{"compound": "Pb2Sn2Se2STe", "space_group": "Cm", "method": "DFT-LDA", "remark": "doubtful: it includes the strain energy of another functional's geometry", "energy of mixing ΔE_mix (reference states: Pb2Sn2S3Te and Pb2Sn2Se3Te, both in space group Cm) [meV/atom]": 1.852}